DFT results

1. AgRb2Br3Cl (Amm2): DFT (PBEsol) lowest q = 0 optical phonon frequency ν_opt (minus sign if imaginary) 52.13 cm-1
2. GaY3O6 (Cmc21): HSE06+BSE 589 nm refractive index with excitonic contributions included 2.050